[rev-vdW-DF2] the reaction cyclo[C(CH)CCCHCH(O)]* + O* → cyclo[C(CH)CCCCH(O)]* + OH* on Ir(100): C–H distance in the transition state, breaking bond = 1.37 angstrom, TS H···O distance (bond formation) = 1.29 angstrom, magnitude of the TS imaginary frequency with the slab atoms held fixed = 1550 cm⁻¹, Q_ads^TS (Bader, net) = -1.80 e, zero-point energy correction to the forward activation energy = -0.13 eV
[rev-vdW-DF2] (CH3)3CNH2(a) → CH3C(CH2)(CH3)NH2(a) + H(a) on the Ru(0001) surface with a preadsorbed fluorine density of 11.8 atoms/nm², periodic surface cell of 1.02 square nanometres (remark: the barrier may be too high, as the path starts above the reactants' lowest state): C–H distance in the transition state, breaking bond = 1.84 angstrom, magnitude of the TS imaginary frequency with the slab atoms held fixed = 144 cm⁻¹, Q_ads^TS (Bader, net) = 0.29 e, zero-point energy correction to the forward activation energy = -0.15 eV